Computed values

| crystal | case | method | remark | ⁹¹Zr anisotropic hyperfine coupling constant b (A∥ = a + 2b) [MHz] |
|---|---|---|---|---|
| monoclinic O2Zr | iridium dopant on a zirconium site (Ir_Zr), charge +2, spin 3/2, about C1 symmetry, nucleus: Zr with 7 O at 2.03 to 2.42 Å, 3.4 Å from the atom with the most spin | PBEsol on HSE06 geometries | hardly checked against measurements for such a metal; the isotropic part lacks core polarization | -0.89 |